ZrFeP (Pnma) was studied in PBE, where its mass density equals 7.05 g/cm^3, its E_compound − E_competing phases equals -119 meV per atom, its E_coh equals 5.95 eV atom⁻¹ and its total DOS at the Fermi energy equals 0.82 per eV per atom.
monoclinic scandium oxyfluoride (P2₁/c) was studied in r2SCAN, where its mass density equals 3.87 g/cm^3, its E_compound − E_competing phases equals -42 meV per atom and its E_coh equals 6.66 eV atom⁻¹.